Computed values

[r²SCAN] Zn3CdTeSe3 in R3m, rhombohedral: hole effective mass (harmonic mean over directions) = 0.276 m0, mixing enthalpy with respect to P-43m Zn3CdTe4 and P-43m Zn3CdSe4 = 17.07 meV atom⁻¹
[r²SCAN+SOC] intermetallic Cu3Sn in P63/mmc, hexagonal, In_{Sn} defect, on 1 of 6 sublattice sites: density of states within about 0.4 eV of the Fermi energy = 0.262 states/eV per atom